DFT results

crystal, case, method, remark, peak cross-section of the O K-edge absorption (1st of 3 peaks) [Mb], peak cross-section of the O K-edge absorption (2nd of 3 peaks) [Mb], peak cross-section of the O K-edge absorption (3rd of 3 peaks) [Mb]
low-density a-InGaZnO4 model with ρ = 5.24 g·cm⁻³, "O atom (neighbours Ga at 1.87 Å (which has 4 O), Ga at 1.89 Å (4 O), Zn at 1.96 Å (4 O)), defect-free quenched configuration #2, spectral broadening 1 eV, measured ZnO peak used as the energy calibration standard", r2SCAN with a full core hole, not checked against measurements; a learned potential made the glass, 1.19, 0.70, 0.69